| Crystal | Symmetry | Case | Functional | Remark | Valence band maximum below the vacuum level [eV] |
|---|---|---|---|---|---|
| TiSiN2O | Cc | (010) surface, 11.6 Å film | PBEsol | - | 5.2 |
| β-Ge3N4 | P63/m | (0001) surface, 7.7 Å film | PBE+D3(BJ) | - | 5.9 |
| BiSbSe$_3$ | R3m, No. 160 | 2D sheet, 3 layers thick | optB86b-vdW | doubtful | 5.5 |
| GeSb$_2$Se$_2$Te$_2$ | R3m, No. 160 | 2D sheet, layer number N = 1 | AM05 | doubtful | 5.6 |
| orthorhombic SiP2 | Pbam | sheet, 2 layers | PBE+D3(BJ) | - | 5.2 |
| Al3PAs2 | P3m1 | (11-20) surface, 4.0 Å film | r2SCAN | - | 6.1 |
| Ge2PBr | Pmn21 | sheet, 2 layers | HSE06@PBE | - | 5.7 |
| Al$_2$GaIn$_2$P$_5$ | Cm, No. 8 | (010) face, t$_{film}$ = 4.0 Å | WC | - | 5.6 |
| GeSi | Pmma, No. 51 | (001) face, 5.5 Å thick hydrogen-passivated film | PBEsol | - | 5.2 |
| HgMnSeTe | P3m1, No. 156 | (11$\bar{2}$0) face, t$_{film}$ = 4.4 Å | PBEsol | not the ground state | 4.9 |
| Al$_2$AsP | Pmn2$_1$, No. 31 | (100) face, t$_{film}$ = 9.9 Å | WC | - | 5.5 |
| In2Ga2AlP5 | R3m | (11-20) surface, 6.0 Å film | r2SCAN | - | 5.6 |